Computed values

β-Ga$_{2}$O$_{3}$ (space group C2/m), Se at the O position (SeO), on the O site with 3 Ga neighbours at a mean 1.91 Å, net spin 1 μB at charge +1 and 0 μB at charge 0; r2SCAN meta-GGA (remark: one charge is never the lowest (negative U); such values missed their lab check); PL FWHM (0 K, electron capture, initial charge +1): 0.47 eV
zinc-blende AsGa (space group F-43m), Nb at the Ga position (NbGa), net spin 1 μB at charge +1 and 2 μB at charge 0; HSE06 hybrid DFT (remark: such values missed their lab check); PL FWHM (0 K, electron capture, initial charge +1): 0.12 eV; emission FWHM at 0 K for hole capture in charge state 0: 0.11 eV
B1 MgO, H at an interstitial site (H$_{i}$), net spin 1 μB at charge 0 and 0 μB at charge -1; HISS (remark: one charge is never the lowest (negative U); such values missed their lab check); emission FWHM at 0 K for hole capture in charge state -1: 0.83 eV
α-Al$_{2}$O$_{3}$, Ge at the Al position neighboring an O monovacancy (GeAl–VO), net spin 1 μB at charge 0 and 0 μB at charge -1; HSE06 hybrid DFT (remark: such values missed their lab check); emission FWHM at 0 K for hole capture in charge state -1: 0.69 eV
Si-I, substitutional Au neighboring substitutional N (AuSi–NSi), net spin 2 μB at charge 0 and 1 μB at charge -1; HISS (remark: the spin is unsure; such values missed their lab check); PL FWHM (0 K, electron capture, initial charge 0): 0.11 eV; emission FWHM at 0 K for hole capture in charge state -1: 0.13 eV
m-HfO$_{2}$, C at the O position neighboring La at the Hf position (CO–LaHf), on the O site with 4 Hf neighbours at a mean 2.20 Å, net spin 1 μB at charge -2 and 0 μB at charge -3, in a metastable form at charge -3; HSE06 hybrid DFT (remark: the pair isn't bound at some charges; the host also self-traps holes; such values missed their lab check); emission FWHM at 0 K for hole capture in charge state -3: 0.48 eV
cubic O$_{3}$Y$_{2}$ (space group Ia-3), Bi at the Y position (BiY), on the Y site with 6 O neighbours at a mean 2.28 Å, net spin 1 μB at charge +1 and 0 μB at charge 0; r2SCAN meta-GGA (remark: one charge is never the lowest (negative U); such values missed their lab check); PL FWHM (0 K, electron capture, initial charge +1): 0.58 eV
zircon-type HfO$_{4}$Si, Si on the Hf site (SiHf), net spin 0 μB at charge 0 and 1 μB at charge -1; HISS (remark: such values missed their lab check); emission FWHM at 0 K for hole capture in charge state -1: 0.51 eV
rhombohedral AlLaO$_{3}$ (space group R-3c), O monovacancy (VO), net spin 0 μB at charge +2 and 1 μB at charge +1; HISS (remark: such values missed their lab check); emission FWHM at 0 K for hole capture in charge state +1: 0.54 eV
monoclinic ZrO2 (space group P21/c), As on O's site, on the O site with 3 Zr neighbours at a mean 2.09 Å, net spin 0 μB at charge +5 and 1 μB at charge +4, in a metastable form at charge +4; HSE06 hybrid DFT (remark: it has rearranged away from the named sites; one charge is never the lowest (negative U); the host also self-traps holes; such values missed their lab check); emission FWHM at 0 K for hole capture in charge state +4: 0.52 eV
cassiterite (O$_{2}$Sn), N at the O position (NO), net spin 2 μB at charge +1 and 1 μB at charge 0; HISS (remark: one charge is never the lowest (negative U); such values missed their lab check); PL FWHM (0 K, electron capture, initial charge +1): 0.59 eV
3C-GaP, P on the Ga site (PGa), net spin 0 μB at charge +2 and 1 μB at charge +1; HISS (remark: such values missed their lab check); PL FWHM (0 K, electron capture, initial charge +2): 0.14 eV; emission FWHM at 0 K for hole capture in charge state +1: 0.28 eV
rutile TiO2 (space group P42/mnm), Cu on Ti's site, net spin 2 μB at charge -1 and 1 μB at charge -2; HISS (remark: depends on the cell's size; such values missed their lab check); PL FWHM (0 K, electron capture, initial charge -1): 0.52 eV
C (space group Fd-3m), Mg–vacancy pair (MgC–VC), net spin 0 μB at charge 0 and 1 μB at charge -1, in a metastable form at charge -1; r2SCAN meta-GGA (remark: may be a broken-symmetry spin state; such values missed their lab check); emission FWHM at 0 K for hole capture in charge state -1: 0.22 eV
zinc-blende SZn (space group F-43m), Pb at the Zn position (PbZn), net spin 1 μB at charge +1 and 0 μB at charge 0; HSE06 hybrid DFT (remark: such values missed their lab check); PL FWHM (0 K, electron capture, initial charge +1): 0.30 eV; emission FWHM at 0 K for hole capture in charge state 0: 0.26 eV
Cu$_{2}$O (space group Pn-3m), H at an interstitial site (H$_{i}$), net spin 1 μB at charge 0 and 0 μB at charge -1, in a metastable form at charge -1; HSE06 hybrid DFT (remark: such values missed their lab check); PL FWHM (0 K, electron capture, initial charge 0): 0.15 eV; emission FWHM at 0 K for hole capture in charge state -1: 0.17 eV
4H-CSi (space group P6$_{3}$mc), Cl at the C position neighboring vanadium at the Si position, on the quasi-cubic site of C and the quasi-cubic site of Si, net spin 1 μB at charge +3 and 2 μB at charge +2; HISS (remark: such values missed their lab check); PL FWHM (0 K, electron capture, initial charge +3): 0.41 eV
C-type O$_{3}$Sc$_{2}$, Sc monovacancy (VSc), on the Sc site with 6 O neighbours at a mean 2.12 Å, net spin 1 μB at charge +2 and 0 μB at charge +1; DD-r2SCAN (remark: the same atoms are lower as another defect; the spin is unsure; may be a broken-symmetry spin state; such values missed their lab check); PL FWHM (0 K, electron capture, initial charge +2): 0.63 eV
N$_{2}$OSi$_{2}$ (space group Cmc2$_{1}$), Mn at the Si position (MnSi), net spin 4 μB at charge -1 and 5 μB at charge -2; HISS (remark: such values missed their lab check); PL FWHM (0 K, electron capture, initial charge -1): 0.62 eV; emission FWHM at 0 K for hole capture in charge state -2: 0.60 eV
wurtzite GaN, Zn at the Ga position neighboring a N monovacancy (ZnGa–VN), net spin 0 μB at charge +2 and 1 μB at charge +1; r2SCAN meta-GGA (remark: one charge is never the lowest (negative U); such values missed their lab check); PL FWHM (0 K, electron capture, initial charge +2): 0.40 eV
tetragonal GeO$_{2}$, Co at the Ge position (CoGe), net spin 1 μB at charge 0 and 0 μB at charge -1; r2SCAN meta-GGA (remark: a lower electronic state was found; such values missed their lab check); PL FWHM (0 K, electron capture, initial charge 0): 0.53 eV
bixbyite In2O3 (space group Ia-3), interstitial H next to interstitial O, net spin 1 μB at charge +2 and 0 μB at charge +1, in a metastable form at charge +1; DD-r2SCAN (remark: the pair isn't bound at some charges; such values missed their lab check); PL FWHM (0 K, electron capture, initial charge +2): 0.60 eV
ordered Hf$_{0.5}$Zr$_{0.5}$O$_{2}$ (space group Pc), Y at the Zr position neighboring H at an interstitial site (Y$_{Zr}$–H$_{i}$), net spin 1 μB at charge -1 and 0 μB at charge -2, in a metastable form at charge -1; HSE06 hybrid DFT (remark: one charge is never the lowest (negative U); the host also self-traps holes; such values missed their lab check); emission FWHM at 0 K for hole capture in charge state -2: 0.49 eV
β-N$_{4}$Si$_{3}$, C at the Si position neighboring a N monovacancy (CSi–VN), on the N site with 3 Si neighbours at a mean 1.74 Å, net spin 1 μB at charge -2 and 0 μB at charge -3, in a metastable form at charge -3; r2SCAN meta-GGA (remark: the same atoms are lower as another defect; such values missed their lab check); emission FWHM at 0 K for hole capture in charge state -3: 0.60 eV